Calculated properties

Q: What does harmonic transition-state theory on rev-vdW-DF2 give for the reaction CH3OH* → CH3* + OH* on Mo(110) precovered with 3.6 PF3 per nm² (1.12 nm² cell) (remark: this method missed its lab check on clean surfaces' barriers; any barrier to entering the layer is left out)?
A: The log10 of the unblocked reaction probability per gas-surface encounter at 300 °C (no blocking by the layer) is -2.0.